Relaxed structures from a DFT study of CH2 adsorbed on Mo(110) precovered with 2.3 acac per nm²

They can include metastable forms and reference structures, such as a clean host or a free molecule. Learned potentials proposed many of the starting structures, and made any amorphous part.

A slab (C21H30Mo100O8), relaxed in rev-vdW-DF2 with the first 50 atoms held:
159
Lattice="13.6343 0 0 -4.5448 12.8545 0 0 0 25" pbc="T T F"
Mo 0 0 6
Mo 2.727 0 6
Mo 5.454 0 6
Mo 8.181 0 6
Mo 10.907 0 6
Mo -0.909 2.571 6
Mo 1.818 2.571 6
Mo 4.545 2.571 6
Mo 7.272 2.571 6
Mo 9.998 2.571 6
Mo -1.818 5.142 6
Mo 0.909 5.142 6
Mo 3.636 5.142 6
Mo 6.363 5.142 6
Mo 9.089 5.142 6
Mo -2.727 7.713 6
Mo 0 7.713 6
Mo 2.727 7.713 6
Mo 5.454 7.713 6
Mo 8.181 7.713 6
Mo -3.636 10.284 6
Mo -0.909 10.284 6
Mo 1.818 10.284 6
Mo 4.545 10.284 6
Mo 7.272 10.284 6
Mo 0.909 1.286 8.226
Mo 3.636 1.286 8.226
Mo 6.363 1.286 8.226
Mo 9.089 1.286 8.226
Mo 11.816 1.286 8.226
Mo 0 3.856 8.226
Mo 2.727 3.856 8.226
Mo 5.454 3.856 8.226
Mo 8.181 3.856 8.226
Mo 10.907 3.856 8.226
Mo -0.909 6.427 8.226
Mo 1.818 6.427 8.226
Mo 4.545 6.427 8.226
Mo 7.272 6.427 8.226
Mo 9.999 6.427 8.226
Mo -1.818 8.998 8.226
Mo 0.909 8.998 8.226
Mo 3.636 8.998 8.226
Mo 6.363 8.998 8.226
Mo 9.089 8.998 8.226
Mo -2.727 11.569 8.226
Mo 0 11.569 8.226
Mo 2.727 11.569 8.226
Mo 5.454 11.569 8.226
Mo 8.181 11.569 8.226
Mo 0.03 0.033 10.425
Mo 4.555 2.585 10.404
Mo 7.3 2.57 10.439
Mo 10.013 2.571 10.435
Mo 9.08 5.131 10.443
Mo 6.36 5.157 10.449
Mo 5.479 7.71 10.449
Mo 8.19 7.716 10.438
Mo 0.008 7.752 10.428
Mo -0.918 10.288 10.416
Mo 4.555 10.258 10.409
Mo 9.993 10.272 10.444
Mo 2.725 0.004 10.478
Mo 5.433 0.019 10.468
Mo 8.183 0.011 10.462
Mo -0.875 2.573 10.462
Mo 1.843 2.591 10.479
Mo -1.813 5.137 10.476
Mo 0.895 5.136 10.479
Mo 3.621 5.144 10.515
Mo 2.735 7.681 10.491
Mo 10.906 7.702 10.469
Mo 1.824 10.296 10.456
Mo 7.253 10.29 10.477
Mo 6.359 12.846 10.485
Mo 2.738 11.535 12.53
Mo 11.761 1.176 12.62
Mo 6.317 1.25 12.617
Mo 5.524 3.834 12.561
Mo 8.238 3.779 12.614
Mo 10.859 3.869 12.604
Mo -0.907 6.404 12.639
Mo 7.245 6.42 12.635
Mo 3.609 8.946 12.603
Mo -1.836 8.966 12.63
Mo 0.855 8.964 12.631
Mo 9.058 8.977 12.573
Mo -0.089 11.467 12.644
Mo -2.746 11.551 12.608
Mo 8.213 11.559 12.617
Mo 9.092 1.245 12.696
Mo 0.906 1.281 12.66
Mo 3.654 1.363 12.692
Mo -0.053 3.737 12.691
Mo 2.793 3.929 12.658
Mo 9.934 6.348 12.671
Mo 1.75 6.477 12.66
Mo 6.438 9 12.661
Mo 5.288 11.478 12.669
Mo 4.633 6.492 12.814
O 1.434 12.444 14.023
C 6.848 4.768 14.06
O 10.365 8.085 14.069
O 2.896 5.564 14.158
O 1.361 0.014 14.323
O 12.257 3.863 14.332
O 6.163 10.428 14.295
O 4.866 12.85 14.345
O 1.412 7.901 14.353
C 3.738 0.037 14.457
C 5.091 0.628 14.517
H 5.88 4.27 14.455
C -2.096 6.122 14.471
C -1.987 7.595 14.533
C 10.646 0.626 14.601
C 2.493 0.791 14.634
C -0.981 5.18 14.627
C 2.608 8.593 14.627
C 7.344 11.12 14.628
C 7.309 12.598 14.585
H 10.519 5.709 14.749
C 3.813 7.758 14.728
H -0.857 11.784 14.714
C 3.88 6.302 14.843
H 7.312 5.069 15.016
H 12.679 0.167 15.17
H 4.614 8.233 15.307
H 8.282 9.395 15.528
H 1.599 10.311 15.473
H 6.695 1.621 15.575
H 9.724 2.281 15.635
H -1.644 9.422 15.627
H 1.252 2.18 15.697
H 0.784 4.513 15.662
C 2.442 9.644 15.705
C 8.122 10.463 15.743
C 5.663 1.281 15.755
C 10.555 1.573 15.779
C 2.232 1.693 15.817
C -0.024 5.248 15.793
C -1.52 8.337 15.764
H 3.351 10.259 15.788
H 11.48 2.155 15.888
H 2.99 2.483 15.903
H 4.553 4.574 15.937
H 0.44 6.239 15.871
H -0.455 8.144 15.947
H 9.101 10.945 15.872
H 5.064 2.155 16.042
C 4.39 5.65 16.091
H 5.335 6.11 16.411
H 5.672 0.565 16.598
H -2.107 8.024 16.647
H 10.374 0.996 16.706
H -0.557 5.021 16.735
H 2.251 9.161 16.682
H 7.558 10.545 16.693
H 2.22 1.109 16.756
H 3.652 5.771 16.905

A slab (C21H30Mo100O8), relaxed in rev-vdW-DF2 with the first 50 atoms held:
159
Lattice="13.6343 0 0 -4.5448 12.8545 0 0 0 25" pbc="T T F"
Mo 0 0 6
Mo 2.727 0 6
Mo 5.454 0 6
Mo 8.181 0 6
Mo 10.907 0 6
Mo -0.909 2.571 6
Mo 1.818 2.571 6
Mo 4.545 2.571 6
Mo 7.272 2.571 6
Mo 9.998 2.571 6
Mo -1.818 5.142 6
Mo 0.909 5.142 6
Mo 3.636 5.142 6
Mo 6.363 5.142 6
Mo 9.089 5.142 6
Mo -2.727 7.713 6
Mo 0 7.713 6
Mo 2.727 7.713 6
Mo 5.454 7.713 6
Mo 8.181 7.713 6
Mo -3.636 10.284 6
Mo -0.909 10.284 6
Mo 1.818 10.284 6
Mo 4.545 10.284 6
Mo 7.272 10.284 6
Mo 0.909 1.286 8.226
Mo 3.636 1.286 8.226
Mo 6.363 1.286 8.226
Mo 9.089 1.286 8.226
Mo 11.816 1.286 8.226
Mo 0 3.856 8.226
Mo 2.727 3.856 8.226
Mo 5.454 3.856 8.226
Mo 8.181 3.856 8.226
Mo 10.907 3.856 8.226
Mo -0.909 6.427 8.226
Mo 1.818 6.427 8.226
Mo 4.545 6.427 8.226
Mo 7.272 6.427 8.226
Mo 9.999 6.427 8.226
Mo -1.818 8.998 8.226
Mo 0.909 8.998 8.226
Mo 3.636 8.998 8.226
Mo 6.363 8.998 8.226
Mo 9.089 8.998 8.226
Mo -2.727 11.569 8.226
Mo 0 11.569 8.226
Mo 2.727 11.569 8.226
Mo 5.454 11.569 8.226
Mo 8.181 11.569 8.226
Mo 5.449 0.022 10.432
Mo 7.263 2.562 10.445
Mo 10.007 2.588 10.4
Mo 3.636 5.154 10.404
Mo -2.725 7.705 10.382
Mo -0.002 7.731 10.448
Mo -0.894 10.281 10.443
Mo 4.539 10.286 10.422
Mo 7.268 10.311 10.431
Mo 9.992 10.29 10.448
Mo 10.887 0.006 10.499
Mo 13.611 0.005 10.484
Mo -0.911 2.585 10.477
Mo 1.807 2.561 10.483
Mo 4.521 2.591 10.472
Mo -1.807 5.149 10.495
Mo 0.911 5.137 10.464
Mo 9.082 5.136 10.469
Mo 6.364 5.165 10.457
Mo 2.696 7.728 10.481
Mo 5.451 7.727 10.476
Mo 8.18 7.722 10.456
Mo 1.812 10.297 10.475
Mo -1.833 12.831 10.454
Mo 3.641 12.839 10.476
Mo 0.933 1.206 12.624
Mo 6.36 1.277 12.571
Mo 5.352 3.823 12.597
Mo 8.206 3.809 12.584
Mo -0.998 6.413 12.604
Mo 4.46 6.398 12.629
Mo 1.793 6.453 12.584
Mo 6.286 8.948 12.621
Mo -1.899 9 12.561
Mo 9.038 9.053 12.564
Mo 0.023 11.539 12.614
Mo 8.181 11.471 12.631
Mo -2.773 11.552 12.636
Mo 3.57 1.208 12.664
Mo 11.68 1.25 12.695
Mo 9.034 1.384 12.665
Mo 0.037 3.776 12.719
Mo 10.869 3.818 12.671
Mo 2.704 3.909 12.695
Mo 7.253 6.33 12.694
Mo 9.958 6.514 12.689
Mo 3.552 9.03 12.655
Mo 5.42 11.47 12.653
Mo 2.692 11.689 12.666
Mo 0.82 8.965 12.759
O 5.09 2.22 14.066
O -1.32 4.872 14.068
O 5.911 7.428 14.081
C -0.886 10.182 14.061
O 6.862 11.796 14.22
O 0.476 2.473 14.338
O 7.714 5.036 14.323
O 4.123 11.92 14.292
O 1.294 7.649 14.375
C 2.84 2.605 14.472
C 4.174 3.233 14.542
C 10.074 5.22 14.466
C 11.39 5.881 14.543
C 3.659 7.805 14.46
C 4.986 8.44 14.538
H -0.782 11.267 14.461
C 8.783 5.89 14.649
C 11.468 0.279 14.696
C 8.819 0.415 14.686
H 2.82 1.495 14.725
C 1.562 3.298 14.668
H 10.085 4.118 14.732
H 3.647 6.7 14.71
C 2.376 8.498 14.656
C 10.17 0.947 14.788
H -1.055 9.63 15.003
H 6.793 0.564 15.434
H 10.209 1.868 15.378
H 13.407 0.03 15.605
H 5.735 4.311 15.588
H -0.689 6.95 15.601
H 6.542 9.507 15.591
C 7.817 0.836 15.737
C 5.497 9.194 15.743
C 4.717 3.932 15.768
H 0.275 4.559 15.835
C -1.726 6.616 15.757
H 7.483 7.142 15.816
H 1.123 9.801 15.822
C 12.414 0.428 15.862
H 7.847 1.924 15.897
C 1.293 4.156 15.882
H 1.988 5.004 15.941
C 8.498 6.731 15.871
H -2.339 7.506 15.95
C 2.139 9.388 15.855
H 4.911 10.108 15.895
H 2.841 10.231 15.871
H 4.082 4.785 16.039
H 9.201 7.569 15.955
H 12.532 1.487 16.13
H 4.744 3.232 16.623
H 8.04 0.33 16.696
H -1.762 5.968 16.653
H 5.436 8.566 16.651
H 7.481 12.731 16.739
H 1.392 3.553 16.803
H 8.576 6.112 16.784
H 2.255 8.808 16.789

A slab (C21H30Mo100O8), relaxed in rev-vdW-DF2 with the first 50 atoms held:
159
Lattice="13.6343 0 0 -4.5448 12.8545 0 0 0 25" pbc="T T F"
Mo 0 0 6
Mo 2.727 0 6
Mo 5.454 0 6
Mo 8.181 0 6
Mo 10.907 0 6
Mo -0.909 2.571 6
Mo 1.818 2.571 6
Mo 4.545 2.571 6
Mo 7.272 2.571 6
Mo 9.998 2.571 6
Mo -1.818 5.142 6
Mo 0.909 5.142 6
Mo 3.636 5.142 6
Mo 6.363 5.142 6
Mo 9.089 5.142 6
Mo -2.727 7.713 6
Mo 0 7.713 6
Mo 2.727 7.713 6
Mo 5.454 7.713 6
Mo 8.181 7.713 6
Mo -3.636 10.284 6
Mo -0.909 10.284 6
Mo 1.818 10.284 6
Mo 4.545 10.284 6
Mo 7.272 10.284 6
Mo 0.909 1.286 8.226
Mo 3.636 1.286 8.226
Mo 6.363 1.286 8.226
Mo 9.089 1.286 8.226
Mo 11.816 1.286 8.226
Mo 0 3.856 8.226
Mo 2.727 3.856 8.226
Mo 5.454 3.856 8.226
Mo 8.181 3.856 8.226
Mo 10.907 3.856 8.226
Mo -0.909 6.427 8.226
Mo 1.818 6.427 8.226
Mo 4.545 6.427 8.226
Mo 7.272 6.427 8.226
Mo 9.999 6.427 8.226
Mo -1.818 8.998 8.226
Mo 0.909 8.998 8.226
Mo 3.636 8.998 8.226
Mo 6.363 8.998 8.226
Mo 9.089 8.998 8.226
Mo -2.727 11.569 8.226
Mo 0 11.569 8.226
Mo 2.727 11.569 8.226
Mo 5.454 11.569 8.226
Mo 8.181 11.569 8.226
Mo 0.022 0.023 10.423
Mo -0.899 2.582 10.447
Mo 4.543 2.566 10.379
Mo 7.272 2.574 10.449
Mo 9.081 5.12 10.444
Mo 6.352 5.151 10.441
Mo 0.014 7.749 10.417
Mo 8.203 7.729 10.425
Mo -0.921 10.293 10.415
Mo 1.835 10.291 10.445
Mo 4.565 10.257 10.404
Mo 8.171 0.014 10.478
Mo 1.817 2.582 10.457
Mo 10.001 2.552 10.471
Mo 0.898 5.139 10.471
Mo 3.631 5.141 10.513
Mo 11.815 5.131 10.475
Mo -2.721 7.704 10.462
Mo 2.757 7.677 10.501
Mo 5.477 7.697 10.457
Mo 7.255 10.293 10.482
Mo 9.986 10.282 10.45
Mo -1.809 12.832 10.477
Mo 6.361 12.841 10.508
Mo 0.886 12.851 10.474
Mo 0.875 1.332 12.564
Mo 3.603 1.424 12.643
Mo 5.509 3.787 12.565
Mo 8.199 3.802 12.619
Mo 10.849 3.863 12.614
Mo -0.903 6.399 12.629
Mo 1.769 6.466 12.635
Mo 7.279 6.465 12.587
Mo -1.813 8.947 12.597
Mo 0.852 8.965 12.59
Mo 3.649 8.961 12.613
Mo 9.097 9.017 12.581
Mo 2.758 11.501 12.552
Mo -2.708 11.644 12.639
Mo 11.821 1.189 12.674
Mo 6.305 1.256 12.741
Mo 9.018 1.27 12.653
Mo -0.07 3.768 12.693
Mo 2.775 3.884 12.658
Mo 9.955 6.353 12.665
Mo 6.449 9.01 12.652
Mo -0.029 11.434 12.691
Mo 5.312 11.499 12.701
Mo 8.303 11.56 12.668
Mo 4.696 6.403 12.912
C 6.413 5.057 14.025
O 2.881 5.54 14.149
O 10.384 8.102 14.06
O 1.442 12.071 14.091
H 7.529 5.439 14.243
O 9.659 0.109 14.274
O 12.248 3.88 14.336
O 1.438 7.891 14.299
O 6.224 10.437 14.29
O -1.319 11.955 14.304
C -2.074 6.147 14.475
C -1.963 7.619 14.516
C 3.323 0.469 14.65
C -0.969 5.19 14.626
C 2.634 8.586 14.598
C 10.917 0.648 14.661
C 3.823 7.709 14.733
C 7.432 11.062 14.674
C 7.465 12.522 14.731
C 5.973 0.464 14.764
C 4.646 1.066 14.797
H 10.542 5.74 14.756
C 3.8 6.264 14.905
H 6.167 4.769 15.055
H 1.25 0.667 15.249
H 12.854 0.028 15.326
H 4.612 8.16 15.347
H 4.622 1.999 15.37
H 8.285 9.236 15.465
H -1.524 9.478 15.536
C 2.26 0.886 15.641
H 10.041 2.375 15.611
H 1.588 10.221 15.559
H 7.866 0.147 15.74
H 0.769 4.471 15.668
C -1.466 8.392 15.715
C 2.444 9.558 15.744
C 8.169 10.295 15.748
C 10.783 1.593 15.833
C -0.008 5.241 15.79
H 2.315 1.963 15.852
H 0.491 6.216 15.852
H -0.417 8.144 15.915
H 3.341 10.181 15.876
H 9.171 10.715 15.916
C 6.864 0.53 15.973
H 11.741 2.089 16.042
H 4.368 4.521 16.031
C 4.201 5.599 16.183
H 6.965 1.576 16.299
H 2.383 0.326 16.589
H 5.11 6.055 16.599
H -2.077 8.147 16.604
H 10.46 1.038 16.733
H -0.548 5.048 16.736
H 2.26 9.001 16.684
H 7.602 10.339 16.698
H 1.89 12.802 16.809
H 3.39 5.714 16.925

A slab (C21H30Mo100O8), relaxed in rev-vdW-DF2 with the first 50 atoms held:
159
Lattice="13.6343 0 0 -4.5448 12.8545 0 0 0 25" pbc="T T F"
Mo 0 0 6
Mo 2.727 0 6
Mo 5.454 0 6
Mo 8.181 0 6
Mo 10.907 0 6
Mo -0.909 2.571 6
Mo 1.818 2.571 6
Mo 4.545 2.571 6
Mo 7.272 2.571 6
Mo 9.998 2.571 6
Mo -1.818 5.142 6
Mo 0.909 5.142 6
Mo 3.636 5.142 6
Mo 6.363 5.142 6
Mo 9.089 5.142 6
Mo -2.727 7.713 6
Mo 0 7.713 6
Mo 2.727 7.713 6
Mo 5.454 7.713 6
Mo 8.181 7.713 6
Mo -3.636 10.284 6
Mo -0.909 10.284 6
Mo 1.818 10.284 6
Mo 4.545 10.284 6
Mo 7.272 10.284 6
Mo 0.909 1.286 8.226
Mo 3.636 1.286 8.226
Mo 6.363 1.286 8.226
Mo 9.089 1.286 8.226
Mo 11.816 1.286 8.226
Mo 0 3.856 8.226
Mo 2.727 3.856 8.226
Mo 5.454 3.856 8.226
Mo 8.181 3.856 8.226
Mo 10.907 3.856 8.226
Mo -0.909 6.427 8.226
Mo 1.818 6.427 8.226
Mo 4.545 6.427 8.226
Mo 7.272 6.427 8.226
Mo 9.999 6.427 8.226
Mo -1.818 8.998 8.226
Mo 0.909 8.998 8.226
Mo 3.636 8.998 8.226
Mo 6.363 8.998 8.226
Mo 9.089 8.998 8.226
Mo -2.727 11.569 8.226
Mo 0 11.569 8.226
Mo 2.727 11.569 8.226
Mo 5.454 11.569 8.226
Mo 8.181 11.569 8.226
Mo 0.018 0.019 10.445
Mo 10 2.576 10.409
Mo 6.356 5.128 10.446
Mo 0.903 5.15 10.407
Mo 5.455 7.716 10.408
Mo 8.199 7.696 10.443
Mo -3.608 10.304 10.417
Mo -0.907 10.274 10.44
Mo 0.93 12.849 10.412
Mo 2.746 0.012 10.474
Mo 10.905 0.002 10.479
Mo -0.901 2.566 10.475
Mo 1.81 2.581 10.452
Mo 4.558 2.553 10.48
Mo 7.281 2.575 10.496
Mo 3.641 5.129 10.47
Mo 9.11 5.142 10.461
Mo -1.814 5.152 10.494
Mo 0.011 7.713 10.451
Mo 2.739 7.715 10.477
Mo 10.904 7.699 10.459
Mo 1.814 10.271 10.472
Mo 4.556 10.299 10.456
Mo 7.287 10.298 10.466
Mo 3.651 12.834 10.508
Mo 6.34 8.899 12.528
Mo 3.621 1.218 12.563
Mo 11.84 1.309 12.584
Mo 8.164 3.73 12.609
Mo 2.718 3.836 12.593
Mo 10.911 3.778 12.624
Mo 1.794 6.339 12.613
Mo 7.271 6.409 12.557
Mo 3.625 8.894 12.615
Mo -1.763 8.995 12.591
Mo 0.896 8.987 12.597
Mo -2.7 11.538 12.602
Mo 2.708 11.54 12.623
Mo 8.216 11.475 12.585
Mo 0.048 11.557 12.634
Mo 0.906 1.21 12.682
Mo 6.321 1.166 12.7
Mo 9.18 1.242 12.716
Mo 0.066 3.868 12.703
Mo 5.389 3.879 12.741
Mo -0.947 6.373 12.657
Mo 4.581 6.397 12.693
Mo 9.871 6.386 12.728
Mo 9.096 8.967 12.663
Mo 5.438 11.441 12.788
O 6.806 2.882 14.065
O 11.353 5.477 14.102
O 2.193 8.053 14.074
C -1.278 10.557 14.085
O 13.19 1.228 14.322
O 7.072 11.086 14.296
O 3.992 3.788 14.354
O 8.444 6.465 14.365
O 4.026 11.491 14.376
C 7.907 0.909 14.483
C 8.074 2.374 14.549
C -1.148 3.486 14.501
C 3.324 6.069 14.472
C 3.469 7.54 14.539
C 7.854 8.808 14.467
H -1.295 9.473 14.494
C -0.034 2.538 14.639
C -1.018 4.952 14.572
H 6.772 8.503 14.63
C 8.147 10.246 14.611
C 4.417 5.094 14.662
H 2.3 5.687 14.746
C 8.87 7.762 14.687
C 4.44 12.795 14.702
H 6.866 0.537 14.754
H 11.465 3.08 14.752
H -1.216 11.13 15.027
H 1.716 1.802 15.648
H 8.543 4.217 15.585
H -0.509 6.771 15.639
H 3.959 9.365 15.604
H -3.632 10.503 15.725
C 8.96 10.839 15.746
H 8.957 11.935 15.65
C 0.924 2.551 15.807
C 8.558 3.13 15.765
C -0.534 5.682 15.805
C 3.943 8.277 15.771
H 1.419 3.523 15.922
H 5.985 4.282 15.879
C 5.308 5.144 15.882
H 5.921 6.054 15.901
H 10.392 6.831 15.864
C 9.778 7.74 15.897
H 10.451 8.602 15.94
H 10.384 0.935 16.029
H 9.59 2.846 16.009
H 4.959 7.958 16.041
H 6.009 12.03 15.963
C 5.28 12.848 15.957
H 0.481 5.361 16.072
H 7.923 2.904 16.642
H 3.273 8.059 16.624
H 0.391 2.305 16.745
H -1.198 5.469 16.664
H 8.518 10.566 16.722
H 4.697 5.105 16.803
H 9.176 7.722 16.824
H 4.628 12.757 16.846

A slab (C20H28Mo100O8), relaxed in rev-vdW-DF2 with the first 50 atoms held:
156
Lattice="13.6343 0 0 -4.5448 12.8545 0 0 0 25" pbc="T T F"
Mo 0 0 6
Mo 2.727 0 6
Mo 5.454 0 6
Mo 8.181 0 6
Mo 10.907 0 6
Mo -0.909 2.571 6
Mo 1.818 2.571 6
Mo 4.545 2.571 6
Mo 7.272 2.571 6
Mo 9.998 2.571 6
Mo -1.818 5.142 6
Mo 0.909 5.142 6
Mo 3.636 5.142 6
Mo 6.363 5.142 6
Mo 9.089 5.142 6
Mo -2.727 7.713 6
Mo 0 7.713 6
Mo 2.727 7.713 6
Mo 5.454 7.713 6
Mo 8.181 7.713 6
Mo -3.636 10.284 6
Mo -0.909 10.284 6
Mo 1.818 10.284 6
Mo 4.545 10.284 6
Mo 7.272 10.284 6
Mo 0.909 1.286 8.226
Mo 3.636 1.286 8.226
Mo 6.363 1.286 8.226
Mo 9.089 1.286 8.226
Mo 11.816 1.286 8.226
Mo 0 3.856 8.226
Mo 2.727 3.856 8.226
Mo 5.454 3.856 8.226
Mo 8.181 3.856 8.226
Mo 10.907 3.856 8.226
Mo -0.909 6.427 8.226
Mo 1.818 6.427 8.226
Mo 4.545 6.427 8.226
Mo 7.272 6.427 8.226
Mo 9.999 6.427 8.226
Mo -1.818 8.998 8.226
Mo 0.909 8.998 8.226
Mo 3.636 8.998 8.226
Mo 6.363 8.998 8.226
Mo 9.089 8.998 8.226
Mo -2.727 11.569 8.226
Mo 0 11.569 8.226
Mo 2.727 11.569 8.226
Mo 5.454 11.569 8.226
Mo 8.181 11.569 8.226
Mo 0.023 0.018 10.421
Mo -0.898 2.579 10.445
Mo 1.821 2.574 10.449
Mo 4.558 2.593 10.424
Mo 7.278 2.576 10.421
Mo 6.36 5.15 10.449
Mo 9.09 5.116 10.438
Mo 0.018 7.743 10.421
Mo 5.476 7.72 10.423
Mo -0.919 10.293 10.414
Mo 4.559 10.265 10.407
Mo 9.985 10.277 10.45
Mo 5.434 0.003 10.494
Mo 8.17 0.016 10.482
Mo 10.007 2.544 10.468
Mo 0.898 5.132 10.467
Mo 3.615 5.146 10.48
Mo 11.815 5.133 10.48
Mo -2.724 7.705 10.466
Mo 2.739 7.683 10.483
Mo 8.191 7.704 10.463
Mo 1.836 10.292 10.453
Mo 7.258 10.291 10.484
Mo -1.799 12.839 10.478
Mo 6.363 12.836 10.506
Mo 5.531 3.819 12.537
Mo 0.879 1.327 12.557
Mo 9.023 1.272 12.641
Mo 8.209 3.829 12.579
Mo 10.863 3.85 12.613
Mo -0.896 6.402 12.632
Mo 7.262 6.412 12.594
Mo -1.805 8.947 12.598
Mo 0.858 8.958 12.579
Mo 3.652 8.978 12.626
Mo 9.098 9.013 12.594
Mo 2.731 11.497 12.581
Mo -2.707 11.643 12.638
Mo 11.829 1.189 12.674
Mo 6.33 1.304 12.74
Mo 3.608 1.412 12.657
Mo -0.056 3.768 12.687
Mo 2.764 3.885 12.659
Mo 9.934 6.343 12.695
Mo 1.778 6.442 12.655
Mo 4.681 6.465 12.688
Mo 6.447 9.011 12.656
Mo -0.025 11.419 12.697
Mo 5.318 11.502 12.703
Mo 8.31 11.556 12.668
O 10.384 8.099 14.066
O 2.898 5.463 14.156
O 1.435 11.927 14.166
O 9.71 0.126 14.252
O 12.257 3.883 14.332
O 1.567 7.895 14.271
O 6.258 10.447 14.284
O -1.32 11.946 14.302
C -2.08 6.146 14.476
C -1.96 7.617 14.514
C -0.974 5.194 14.629
C 6.013 0.374 14.729
C 3.364 0.453 14.656
C 10.961 0.653 14.674
C 3.996 6.136 14.73
C 3.941 7.589 14.743
C 2.791 8.492 14.659
C 7.464 11.067 14.683
C 4.702 1.016 14.784
H 10.532 5.742 14.76
C 7.498 12.523 14.754
H 12.893 0.026 15.342
H 1.305 0.696 15.279
H 4.778 8.02 15.305
H 4.709 1.942 15.369
H 4.942 4.341 15.443
H 8.309 9.231 15.459
H -1.512 9.479 15.522
H 10.072 2.384 15.602
H 1.808 10.164 15.611
H 7.905 0.065 15.719
C 2.323 0.895 15.66
H 0.777 4.488 15.659
C -1.446 8.394 15.703
C 8.198 10.287 15.75
C 10.809 1.602 15.839
C -0.006 5.252 15.786
C 4.707 5.36 15.799
H 0.491 6.228 15.847
C 2.621 9.454 15.811
C 6.911 0.478 15.936
H 2.403 1.971 15.867
H -0.39 8.153 15.884
H 9.201 10.703 15.92
H 3.546 10.028 15.973
H 11.764 2.096 16.063
H 5.654 5.849 16.065
H 7.035 1.533 16.222
H 2.447 0.336 16.608
H -2.036 8.148 16.605
H 10.469 1.052 16.736
H -0.538 5.056 16.736
H 4.079 5.278 16.706
H 2.388 8.897 16.739
H 7.632 10.326 16.7
H 1.926 12.788 16.793
